{"compound": "NbVMoSi6", "space_group": "P2", "method": "DFT (PBE)", "mean distance between the niobium site and the 10 closest atoms [Å]": 2.662}
{"compound": "NbW3Ge2Si6", "space_group": "Cm, #8", "method": "DFT (PBEsol)", "mean distance between the niobium site and the 10 closest atoms [Å]": 2.660}
{"compound": "Nb2MoGe2Si4", "space_group": "Cm, #8", "method": "DFT (PBE)", "mean distance between the niobium site and the 10 closest atoms [Å]": 2.727}
{"compound": "ZrTaNbSi6", "space_group": "P2, #3", "method": "DFT (r2SCAN)", "mean distance between the niobium site and the 10 closest atoms [Å]": 2.734}